First-principles data

[MS0] TlLiHgTe2 [#119]: E_form = -0.48 eV/atom